Within r²SCAN, LaIrCu4 (Cmmm, #65) is found to have a La 5d projected DOS at the Fermi level (states/eV per La atom) of 0.43, a La 4f projected DOS at the Fermi level (states/eV per La atom) of 0.054, an Ir 5d projected DOS at the Fermi level (states/eV per Ir atom) of 0.35 and a Cu 3d projected DOS at the Fermi level (states/eV per Cu atom) of 0.067.

Ti3Fe8In (R3m, #160) was studied in r²SCAN, where its Ti 3d projected DOS at the Fermi level (states/eV per Ti atom) equals 0.49, its Fe 3d projected DOS at the Fermi level (states/eV per Fe atom) equals 0.39, its In 5s projected DOS at the Fermi level (states/eV per In atom) equals 0.035 and its In 5p projected DOS at the Fermi level (states/eV per In atom) equals 0.38.

Within r²SCAN, Hf4CP2N (P-3m1, #164) is found to have a Hf 5d projected DOS at the Fermi level (states/eV per Hf atom) of 0.54, a C 2p projected DOS at the Fermi level (states/eV per C atom) of 0.079, a P 3p projected DOS at the Fermi level (states/eV per P atom) of 0.098 and a N 2p projected DOS at the Fermi level (states/eV per N atom) of 0.043.

Within r²SCAN, La3Ru2In2 (Pnma, #62) is found to have a La 5d projected DOS at the Fermi level (states/eV per La atom) of 0.45, a La 4f projected DOS at the Fermi level (states/eV per La atom) of 0.063, a Ru 4d projected DOS at the Fermi level (states/eV per Ru atom) of 0.47, an In 5s projected DOS at the Fermi level (states/eV per In atom) of 0.033 and an In 5p projected DOS at the Fermi level (states/eV per In atom) of 0.40.

PdCu6 (R-3m) was studied in r²SCAN, where its Pd 4d projected DOS at the Fermi level (states/eV per Pd atom) equals 0.23 and its Cu 3d projected DOS at the Fermi level (states/eV per Cu atom) equals 0.099.

Within r²SCAN, Hf4AuZn3 (Pmm2, #25) is found to have a Hf 5d projected DOS at the Fermi level (states/eV per Hf atom) of 1.09, an Au 5d projected DOS at the Fermi level (states/eV per Au atom) of 0.14 and a Zn 3d projected DOS at the Fermi level (states/eV per Zn atom) of 0.023.

ordered Zr0.25Ti0.75 (Cmcm, #63) was studied in r²SCAN, where its Zr 4d projected DOS at the Fermi level (states/eV per Zr atom) equals 0.57 and its Ti 3d projected DOS at the Fermi level (states/eV per Ti atom) equals 0.85.

CaPd3As (Imma, #74) was studied in r²SCAN, where its Ca 3d projected DOS at the Fermi level (states/eV per Ca atom) equals 0.14, its Pd 4d projected DOS at the Fermi level (states/eV per Pd atom) equals 0.19, its As 4s projected DOS at the Fermi level (states/eV per As atom) equals 0.036 and its As 4p projected DOS at the Fermi level (states/eV per As atom) equals 0.37.

Mn3Pd2Pt3 (Cmmm, #65) was studied in r²SCAN, where its Mn 3d projected DOS at the Fermi level (states/eV per Mn atom) equals 0.17, its Pd 4d projected DOS at the Fermi level (states/eV per Pd atom) equals 0.46 and its Pt 5d projected DOS at the Fermi level (states/eV per Pt atom) equals 0.56.

Within r²SCAN, TiNbNi (Fddd, #70) is found to have a Ti 3d projected DOS at the Fermi level (states/eV per Ti atom) of 1.11, a Nb 4d projected DOS at the Fermi level (states/eV per Nb atom) of 0.95 and a Ni 3d projected DOS at the Fermi level (states/eV per Ni atom) of 0.33.

Within r²SCAN, SrLa2Ir (R-3m, #166) is found to have a Sr 4d projected DOS at the Fermi level (states/eV per Sr atom) of 0.94, a La 5d projected DOS at the Fermi level (states/eV per La atom) of 0.65, a La 4f projected DOS at the Fermi level (states/eV per La atom) of 0.054 and an Ir 5d projected DOS at the Fermi level (states/eV per Ir atom) of 0.11.

Within r²SCAN, CaNiSn (Pnma, #62) is found to have a Ca 3d projected DOS at the Fermi level (states/eV per Ca atom) of 0.33, a Ni 3d projected DOS at the Fermi level (states/eV per Ni atom) of 0.55, a Sn 5s projected DOS at the Fermi level (states/eV per Sn atom) of 0.036 and a Sn 5p projected DOS at the Fermi level (states/eV per Sn atom) of 0.56.

Within r²SCAN, Ca2Pt2Ge (Fdd2) is found to have a Ca 3d projected DOS at the Fermi level (states/eV per Ca atom) of 0.23, a Pt 5d projected DOS at the Fermi level (states/eV per Pt atom) of 0.15, a Ge 4s projected DOS at the Fermi level (states/eV per Ge atom) of 0.042 and a Ge 4p projected DOS at the Fermi level (states/eV per Ge atom) of 0.39.

Mn5B2As (I4/mcm, #140) was studied in r²SCAN, where its Mn 3d projected DOS at the Fermi level (states/eV per Mn atom) equals 0.81, its B 2p projected DOS at the Fermi level (states/eV per B atom) equals 0.11, its As 4s projected DOS at the Fermi level (states/eV per As atom) equals 0.016 and its As 4p projected DOS at the Fermi level (states/eV per As atom) equals 0.25.

Within r2SCAN+U, MnCr2SbO8 (Cmmm, #65) is found to have a Mn 3d projected DOS at the Fermi level (states/eV per Mn atom) of 0.053, a Cr 3d projected DOS at the Fermi level (states/eV per Cr atom) of 0.45, a Sb 5s projected DOS at the Fermi level (states/eV per Sb atom) of 0.002, a Sb 5p projected DOS at the Fermi level (states/eV per Sb atom) of 0.006 and an O 2p projected DOS at the Fermi level (states/eV per O atom) of 0.12.

Mn2FeZn (P4mm) was studied in r²SCAN, where its Mn 3d projected DOS at the Fermi level (states/eV per Mn atom) equals 0.49, its Fe 3d projected DOS at the Fermi level (states/eV per Fe atom) equals 0.49 and its Zn 3d projected DOS at the Fermi level (states/eV per Zn atom) equals 0.010.